PbOsO3 (space group I41/amd) by r²SCAN -> unit-cell edge length a 7.291 angstrom, lattice parameter c 10.31 angstrom